DFT results

| formula | space group | lab value | theory | result |
|---|---|---|---|---|
| ZrFe5B2 | Immm | - | HSE06 | calculated band gap 0.00 eV |
| Al1 La6 Mg22 | Fm-3m, No. 225 | - | r2SCAN | interband ε2 (3 eV) 11; interband ε2 (5 eV) 2.9 |
| 6R-lead(II) iodide | - | PbI2 (P-3m1): band gap 2.32 eV (298 K, direct) | HSE06 | calculated band gap 2.95 eV |
| In1 Rh2 Sn1 | I4/mmm, No. 139 | - | r2SCAN | electrons per atom (filled shells, Rh 4d) 8.5; band centre from the Fermi level (filled shells, Rh 4d) -2.74 eV; electrons per atom (filled shells, In 5s) 1.0; band centre from the Fermi level (filled shells, In 5s) -7.14 eV; electrons per atom (filled shells, In 5p) 2.0; band centre from the Fermi level (filled shells, In 5p) -4.66 eV |